First-principles data

[HSE06] interstitial O near the interface of amorphous HfO2 on amorphous Al2O3, 1.8 Å into the amorphous HfO2 from interface 1, bonded to 2 Al + 1 O at charge +2, bonded to 4 Al at charge -2 (remark: one site in one model; a metastable level; the glass itself may hold the carrier; the defect moves or rebonds away from this site; its depth differs with its charge; this method missed its lab check; includes rebonding): vertical charge transition level above the VBM of amorphous HfO2 (charge +2 → +1) = 5.18 eV, relaxation energy after the vertical transition from charge +2 to +1 = 4.30 eV, ΔQ between the relaxed geometries of charge states +2 and +1 = 12.4 amu^½ Å